Computed values

Crystal & Symmetry & System & Functional & Remark & Density of electronic states g(E) within roughly 0.2 eV on either side of the Fermi level [states/eV per atom] \\
\hline
rhombohedral rhodium(0001) & R$\bar{3}$m & film 6.5 angstroms in thickness & DFT-PBEsol & - & 1.626 \\
YScInAl & F-43m & (110) surface, 12.5 Å film & DFT (LDA) & - & 0.758 \\
orthorhombic Mo$_3$Nb$_2$Ta & Cmm2 & - & r²SCAN+SOC & - & 0.673 \\
tetragonal Rh$_3$W$_2$Zn(110) & P4/mmm & film 5.9 angstroms in thickness & HSEsol & - & 0.523 \\
tetragonal CeOs$_2$Si$_2$(100) & I4/mmm & film 4.2 angstroms in thickness & DFT-r2SCAN & doubtful & 0.901 \\
rhombohedral Al$_4$Co$_2$Ir(0001) & R$\bar{3}$m & film 19.4 angstroms in thickness & DFT-HSE06 & - & 0.470 \\
hexagonal Rh$_3$SiY$_2$(10$\bar{1}$0) & P6$_3$/mmc & film 4.7 angstroms in thickness & SG4 & - & 0.894 \\
IrAl3 & P63/mmc & - & r²SCAN+rVV10 & - & 0.205 \\